Computed values

* low-density amorphous structure of InGaZnO4 at 5.24 grams per cubic centimetre, Ga atom (bonded to 4 O; 3.80 Å from the defect) at interstitial H (charge -1; as a hydroxyl; nearest metals Zn at 2.5 Å, In at 2.5 Å, In at 2.6 Å, Zn at 2.6 Å and In at 3.6 Å): r2SCAN meta-GGA (remark: not checked against measurements; a learned potential made the glass; metals trap two of the electrons, and in HSE06 such forms are almost never as stable as charge +1; includes a lasting rearrangement of the glass; without the cell's charged background, about 0.2 eV higher per unit of positive charge; with the core hole its sign may differ) initial-state Ga 1s binding energy relative to the average for gallium in the defect-free film -0.06 eV, initial-state Ga 1s core-level shift (CLS) from the same atom's binding energy in the pristine structure -0.02 eV